compound  case  method  remark  result
amorphous Al₂O₃ with 7.2 OH per 100 Å² of surface  tricarbonyl(cycloheptatriene)molybdenum adsorbed on a full inhibitor layer of acetylacetone (enol) (bound by Hacac + OH* → C5H7O2* + H2O; 3.6 per nm²), less one molecule per cell,, at a gas pressure of 10 Pa, in a 1.11 nm² simulation cell  transition-state theory on HSE06-D3(BJ)//r2SCAN+rVV10  not checked against measurements; one patch of a glass that a learned potential made; the slab has a lower form; with estimated vibrations  log10 of the equilibrium site occupancy (fraction of sites) by the intact molecule at 250 °C, neglecting reactions -7.8
bare TiSi₂ (C54) (001)  MoO2Cl2 adsorbed on a full inhibitor layer of acetic acid (bound by AcOH → C2H3O2* + H*; 3.2 per nm²), at a gas pressure of 10 Pa, in a 1.57 nm² simulation cell  transition-state theory on rev-vdW-DF2//r2SCAN+rVV10  not checked against measurements; the slab has a lower form; with estimated vibrations  log10 of the equilibrium site occupancy (fraction of sites) by the intact molecule at 400 °C, neglecting reactions -2.7
pristine Ru(0001)  bis(cyclopentadienyl)ruthenium adsorbed on a full inhibitor layer of aniline (bound by aniline → C6H6N* + ½ H2; 1.9 per nm²), at a gas pressure of 10 Pa, in a 1.57 nm² simulation cell  transition-state theory on r2SCAN+rVV10  not checked against measurements; with estimated vibrations  log10 of the equilibrium site occupancy (fraction of sites) by the intact molecule at 250 °C, neglecting reactions -4.2
pristine Co(0001)  HfCl4 adsorbed on a full inhibitor layer of (dimethylamino)trimethylsilane (bound by SiMe3(NMe2) → SiC5H14N* + ½ H2; 2.0 per nm²), at a gas pressure of 10 Pa, in a 1.47 nm² simulation cell  transition-state theory on optB88-vdW//r2SCAN+rVV10  not checked against measurements; it binds more strongly between the inhibitors; with estimated vibrations  log10 of the equilibrium site occupancy (fraction of sites) by the intact molecule at 250 °C, neglecting reactions -5.9
bare W(110)  tetrakis(dimethylamido)hafnium adsorbed on a full inhibitor layer of diethyl sulfide (bound by Et2S → C2H5S* + C2H5*; 2.7 per nm²), 1.48 nm² cell, gas at 10 Pa  transition-state theory on optB88-vdW//r2SCAN+rVV10  not checked against measurements; with estimated vibrations  log10 of the equilibrium site occupancy (fraction of sites) by the intact molecule at 250 °C, neglecting reactions -7.1
hydroxylated m-ZrO₂(1̄11) with 4.5 bridging OH/nm²  tetrakis(dimethylamido)hafnium adsorbed on a full inhibitor layer of bis(dimethylamino)dimethylsilane (bound by SiMe2(NMe2)2 + H* → SiC4H12N* + C2H7N; 2.3 per nm²), less one molecule per cell,, at a gas pressure of 10 Pa, in a 1.33 nm² simulation cell  transition-state theory on r2SCAN+rVV10  not checked against measurements; with estimated vibrations  log10 of the equilibrium site occupancy (fraction of sites) by the intact molecule at 250 °C, neglecting reactions -2.7
pristine Mo(110)  bis(tert-butylimido)bis(dimethylamido)molybdenum adsorbed on a full inhibitor layer of acetic acid (bound by AcOH → C2H3O* + O* + ½ H2; 3.9 per nm²), at a gas pressure of 10 Pa, in a 1.54 nm² simulation cell  transition-state theory on optB88-vdW//r2SCAN+rVV10  not checked against measurements; with estimated vibrations  log10 of the equilibrium site occupancy (fraction of sites) by the intact molecule at 250 °C, neglecting reactions -5.0
amorphous Si₃N₄ film surface with NH₂ and NH site densities of 4.3 and 4.3 nm⁻², respectively  H2 adsorbed on a full inhibitor layer of hexafluoroacetylacetone (enol) (bound by Hhfac + NH2* → C5HO2F6* + NH3; 1.7 per nm²), at a gas pressure of 10 Pa, in a 1.16 nm² simulation cell  transition-state theory on HSE06-D3(BJ)//r2SCAN+rVV10  r2SCAN+rVV10 missed its lab check on layers' densities and losses; one patch of a glass that a learned potential made; the slab has a lower form  log10 of the equilibrium site occupancy (fraction of sites) by the intact molecule at 250 °C, neglecting reactions -7.1
Cu(100), with half a layer of Cl in fourfold hollows (c(2×2))  (dimethylamino)trimethylsilane adsorbed, at a gas pressure of 10 Pa, in a 1.01 nm² simulation cell  transition-state theory on r2SCAN+rVV10  not checked against measurements  log10 of the equilibrium site occupancy (fraction of sites) by the intact molecule at 250 °C, neglecting reactions -7.9
amorphous SiO₂ with 4.1 OH per 100 Å² of surface  RuO4 adsorbed on a full inhibitor layer of pivalic acid (bound by tBuCOOH + OH* → C5H9O2* + H2O; 2.8 per nm²), less one molecule per cell,, at a gas pressure of 10 Pa, in a 1.45 nm² simulation cell  transition-state theory on rev-vdW-DF2//r2SCAN+rVV10  not checked against measurements; one patch of a glass that a learned potential made; the slab has a lower form; with estimated vibrations  log10 of the equilibrium site occupancy (fraction of sites) by the intact molecule at 250 °C, neglecting reactions -7.8
amorphous TiO₂ with 4.1 OH per 100 Å² of surface  Hf(NO3)4 adsorbed, at a gas pressure of 10 Pa, in a 1.46 nm² simulation cell  transition-state theory on r2SCAN+rVV10  not checked against measurements; one patch of a glass that a learned potential made  log10 of the equilibrium site occupancy (fraction of sites) by the intact molecule at 250 °C, neglecting reactions -0.2
wz-CoO(0001) with 5.7 bridging OH nm⁻², as a model of the native oxide on cobalt  MoO2Cl2 adsorbed on a full inhibitor layer of acetic acid (bound by AcOH + OH* → C2H3O2* + H2O; 5.7 per nm²), at a gas pressure of 10 Pa, in a 1.40 nm² simulation cell  transition-state theory on optB88-vdW//r2SCAN+rVV10  not checked against measurements; its electronic state is in doubt; this method nearly closes the oxide's gap; with estimated vibrations  log10 of the equilibrium site occupancy (fraction of sites) by the intact molecule at 400 °C, neglecting reactions -9.8